First-principles data

compound & symmetry & method & G [GPa] & E [GPa] \\
\hline
tetragonal AuCuPd$_4$Ni$_2$ & P4/mmm & r²SCAN & 53 & 146 \\
tetragonal ScMg$_4$PS$_4$ & I4/m & r²SCAN & 57 & 139 \\
orthorhombic TcTa$_2$K$_3$O$_8$F & Cmmm & r²SCAN & 118 & 293 \\
cubic PbPd$_2$Na & Fm-3m & r²SCAN+rVV10 & 20 & 57 \\
tetragonal TiFe$_3$N$_4$ & I-42m & PBEsol & 40 & 115 \\
monoclinic Mn$_3$As$_4$ & C2/m & r²SCAN & 36 & 90 \\
monoclinic Pd$_5$Tc & C2/m & r²SCAN & 68 & 183 \\
ZnBeWMoN4 & Pm & r²SCAN & 142 & 365 \\
RbCaSb & P4/nmm & r²SCAN+rVV10 & 10 & 26 \\
tetragonal V$_2$MgO$_3$ & I4/mmm & r²SCAN+U & 110 & 274 \\
monoclinic PbGeO$_4$ & P2/c & r²SCAN & 76 & 199 \\
LiCoRuO4 & P4122 & r²SCAN+U & 55 & 144 \\